DFT results

MnIrO$_4$ [P2/m, #10], +1% biaxial strain in the (100) plane / rVV10 / density of states within about 0.2 eV of the Fermi level 0.471 states/eV per atom / spin polarisation near the Fermi level 44.92 % / largest spin moment on one atom 2.651 μB / energy relative to the unstrained cell 2.265 meV/atom / mean in-plane stress, positive in tension 3.121 GPa
TaIr$_2$Co [Ama2, #40] / WC / density of states within about 0.2 eV of the Fermi level 0.575 states/eV per atom